{"formula": "LaIrAl6", "sg": "P4/mmm", "xc": "DFT-PBEsol", "a-axis length [Å]": 4.272, "unit-cell parameter c [Å]": 8.395, "ρ [g/cm^3]": 5.342, "mean distance to the closest neighbouring atom [Å]": 2.611}
{"formula": "trigonal C1 Sc2", "sg": "P-3m1, no. 164", "case": "under biaxial strain of -1.5% in the (0001) plane", "xc": "DFT-r2SCAN", "electronic DOS in a window of about ±0.2 eV centered on the Fermi energy [states/eV per atom]": 0.731, "average Fermi velocity [10⁵ m/s]": 2.255, "strain energy per atom [meV atom⁻¹]": 6.515, "mean in-plane stress (negative in compression) [GPa]": -4.022}
{"formula": "orthorhombic Cl3 Cr1 F1 Tl2", "sg": "Immm, no. 71", "xc": "r2SCAN+rVV10", "remark": "doubtful: it includes the strain energy of another functional's geometry", "E_f [eV atom⁻¹]": -1.58}
{"formula": "CaZrP2O8", "sg": "C2/m", "xc": "SevenNet-0 (machine-learned potential)", "lowest zone-center optical phonon frequency (negative if imaginary) [1/cm]": 58.30}
{"formula": "orthorhombic Co3 Mo1 W2", "sg": "Pmm2, no. 25", "case": "(010)-plane biaxial strain: +2.4%, cell clamped out of plane", "xc": "DFT-HSE06", "remark": "doubtful: the k-mesh, or the interpolation on it, may be too coarse", "electronic DOS in a window of about ±0.2 eV centered on the Fermi energy [states/eV per atom]": 0.660}
{"formula": "tetragonal Co3 Mn1 Ni2 Pd2", "sg": "P-4m2, no. 115", "xc": "DFT-r2SCAN", "remark": "without LO-TO splitting", "highest optical phonon frequency at Γ [1/cm]": 257}
{"formula": "monoclinic Ge2 Mg2 O8 Sn1", "sg": "C2/m, no. 12", "xc": "DFT-HSE06", "CBM effective mass [m_e]": 0.33}
{"formula": "cubic Au3 Ir1", "sg": "Pm-3m, no. 221", "xc": "DFT-r2SCAN", "E_f [eV atom⁻¹]": 0.37}
{"formula": "Ag4IrNiAl6", "sg": "P4mm", "xc": "DFT-r2SCAN", "electronic DOS in a window of about ±0.4 eV centered on the Fermi energy [states/eV per atom]": 0.299}
{"formula": "tetragonal Ca2 N2 Ni1", "sg": "I4/mmm, no. 139", "case": "+3.6% [001]/[110] shear strain", "xc": "LDA+U", "maximum local spin moment [Bohr magnetons]": 1.188}
{"formula": "tetragonal Co3 Cr1", "sg": "I4/mmm, no. 139", "case": "under biaxial strain of +0.5% in the (001) plane", "xc": "MEAM (force field)", "strain energy per atom [meV atom⁻¹]": 0.369, "mean in-plane stress (negative in compression) [GPa]": 1.056}
{"formula": "triclinic C16H11ClO", "sg": "P1, no. 1", "xc": "r2SCAN+D3(BJ)", "E_f [eV atom⁻¹]": -0.11}